We ran r2SCAN+U on NaCuNi3O8 [P6_3/mmc, hexagonal] and found that its formation energy is -0.90 eV/atom.